First-principles data

At the mTASK level, BrI (Cmcm, no. 63) shows an electron effective mass of 0.84 electron masses.

According to MS1, Ba3Bi2S8 (P-3m1, no. 164) has an electron effective mass of 0.30 electron masses.

According to WC, CuAgB2C8N8 (F-43m) has an electron effective mass of 4.96 electron masses.

At the DFT-r2SCAN level, Na3Sr2CaSb2Bi (Amm2, no. 38) shows an electron effective mass of 0.21 electron masses.

At the HLE17 level, Mg2CdZnS3Te (Pm, no. 6) shows an electron effective mass of 0.28 electron masses.

At the DFT-HSE06 level, RbKZnGe (Amm2, no. 38) shows an electron effective mass of 0.23 electron masses.

At the HISS level, In3Al2As3Sb2 (Imm2, no. 44) shows an electron effective mass of 0.08 electron masses.

At the mTASK level, YInSe3 (P3m1, no. 156) shows an electron effective mass of 0.24 electron masses.

According to GAM, Pb3ZnSTe3 (Amm2, no. 38) (remark: doubtful: it relaxed to a cell whose proportions differ from the given one's by over 8%) has an electron effective mass of 0.25 electron masses.

At the DFT-PBEsol level, CuAuAl2Se4 (I-4, no. 82) shows an electron effective mass of 0.08 electron masses.

According to DFT-HSE06, an isolated sheet of Ge4SSe3 (P2_1/m, no. 11) (layer count 2) has an electron effective mass of 0.19 electron masses.

According to r2SCAN+rVV10+SOC, Ca2PbBr6 (C2/m, no. 12) has an electron effective mass of 1.34 electron masses.

At the TASK level, PbGe2Si5 (Fmm2, no. 42) shows an electron effective mass of 0.23 electron masses.

According to DFT-PBEsol, LaScVAsO8 (I-4m2, no. 119) has an electron effective mass of 1.85 electron masses.

According to r2SCAN+rVV10, FrNaS (Cmcm, no. 63) has an electron effective mass of 0.27 electron masses.

According to DFT (LDA), a sheet of CdHgTe2 (P21/c) (1 layer) has an electron effective mass of 0.13 electron masses.

According to DFT-PBEsol, Th2Pb2IBr11 (P1) (remark: doubtful) has an electron effective mass of 0.91 electron masses.

At the r2SCAN+D3(BJ) level, a sheet of Bi2OS2 (C2/m) (2 layers) shows an electron effective mass of 1.18 electron masses.

At the HLE16 level, TeP2O6F2 (P-3, no. 147) (remark: doubtful) shows an electron effective mass of 1.92 electron masses.

At the DFT-PBEsol level, MgZn5STe3Se2 (Pm, no. 6) shows an electron effective mass of 0.11 electron masses.

At the DFT (LDA) level, IrAlF6 (R-3, no. 148) shows an electron effective mass of 2.75 electron masses.

According to DFT-PBEsol, Pb5S3Te2 (R-3m, no. 166) (remark: doubtful) has an electron effective mass of 0.13 electron masses.

According to DFT-PBEsol, Cu3VS2Se2 (Cmm2, no. 35) (remark: doubtful) has an electron effective mass of 1.51 electron masses.

At the HSE06+D3 level, LuInI6 (C2, no. 5) (remark: doubtful) shows an electron effective mass of 1.39 electron masses.